Calculated properties

With PET-OMat-S (machine-learned potential), we obtain for trigonal intermetallic RuNi3Co2 (#156) a V/N of 11.5 Å^3/atom. Calculations on Y4AuZn (P4/mmm) with MACE-MPA-0 (machine-learned potential) yield a polycrystalline shear modulus in the Voigt-Reuss-Hill approximation of 25.29 GPa, a Young's modulus (Voigt–Reuss–Hill average) of 65.38 GPa, a second-order elastic constant C11 of 86.12 GPa, a second-order elastic constant C12 of 32.55 GPa, a second-order elastic constant C13 of 40.62 GPa and a second-order elastic constant C33 of 73.01 GPa. Calculations on HgSe2 (Fm-3m) with hybrid DFT (HSE06) yield a calculated energy band gap of 0.00 eV. With hybrid DFT (HSE06), we obtain for Nb6WSi (Pm-3) a ν (Hill average) of 0.318, a polycrystalline P-wave velocity of 5.770 km/s, a speed of sound (shear waves, polycrystal) of 2.983 km/s and a θD from the mean sound velocity of 386.8 K.